Computed values

r²SCAN on HSE06 geometries gives Hg at the Si position (Hg_Si) in beta-Si3N4 in P6_3/m (charge -1, spin 1/2, about Cs symmetry, nucleus: Hg with 4 N at 2.07 to 2.16 Å, part of the defect, 2.16 Å from the atom with the most spin) (remark: the isotropic part lacks core polarization) an isotropic hyperfine constant a_iso of mercury-199 of -759 MHz and an anisotropic ¹⁹⁹Hg hyperfine constant b (A∥ = a + 2b) of 139 MHz.

PBEsol on HSE06 geometries predicts that Hg on Ge's site in rutile GeO2 in P42/mnm (charge +1, spin 1/2, about D2h symmetry, nucleus: Hg with 6 O at 2.00 to 2.08 Å, part of the defect and with the most spin) (remark: the isotropic part lacks core polarization) has an isotropic hyperfine constant a_iso of mercury-199 of -300 MHz and an anisotropic ¹⁹⁹Hg hyperfine constant b (A∥ = a + 2b) of 136 MHz.